Calculations on a (11-20)-oriented surface of MgScCu2Ga2 [P-3m1, #164] (film thickness 8.5 Å) with GGA-PBEsol yield a work function of 4.2 eV.